First-principles data

Cl9 Cs3 Ru2 (P6_3/mmc); r²SCAN+rVV10; shear modulus 10.1 GPa; Young's modulus 25.2 GPa; Poisson ratio 0.25; density 3.95 g/cm³; hydrostatic bulk modulus 17.0 GPa; universal anisotropy index 0.09
Pd9Cu2Zn (P4/mmm); r2SCAN meta-GGA; mean Bader charge (Pd) -0.14 e; mean Bader charge (Cu) 0.31 e; mean Bader charge (Zn) 0.59 e
Ge1 Pd1 Zr1 (Pnma); r2SCAN meta-GGA; interband ε2 (3 eV) 15; interband ε2 (5 eV) 9.2
Ag1 C1 O5 Rb5 (Pmm2); r²SCAN+rVV10 shifted to the HSE06 gap; calculated onset above band gap 0.67 eV; onset of direct absorption at 10 per μm 4.26 eV; direct absorption at 589 nm 0.00 per μm; efficiency of an ideal solar cell 0.5 μm thick by direct absorption 3.4 %